Computed values

Within r2SCAN, N migration by the interstitial mechanism in WC (P-6m2) (at rest N takes a site of C and pushes that atom out, at the highest saddle for diffusion in three dimensions, N next to 1 C and 1 W) is found to have a lower vibrational energy ħω of N perpendicular to the migration path (host atoms fixed) of 65 meV and a vibrational quantum of N for the higher of two modes orthogonal to the reaction coordinate (rigid host) of 124 meV. Interstitial N (N_{i}) diffusion in cubic NbC (Fm-3m, No. 225) (at the top of the highest barrier on the 3D diffusion pathway, 4 C and 4 Nb neighboring N) was studied in r2SCAN, where its lower vibrational energy ħω of N perpendicular to the migration path (host atoms fixed) equals 81 meV and its vibrational quantum of N for the higher of two modes orthogonal to the reaction coordinate (rigid host) equals 81 meV.